At the DFT (r2SCAN) level, CuIn2Ga2O7 (space group P63/mmc) shows a formation energy of -1.61 eV/atom.
According to HSE06+D3, AsP3S6 (space group P-1) has a formation energy of -0.17 eV/atom.
According to r2SCAN+U, GeMg35Mn4O40 (space group C2/m, no. 12) has a holes' least distance to the next band, among the states near their edge of 0.00 eV and a distance from the holes' edge to the other spin's of 0.00 eV.
At the RPBE level, the (100) surface of ScHf2ZrC2N2 (space group Pmma) (slab: large) shows an adsorption energy of H by RPBE of -0.29 eV.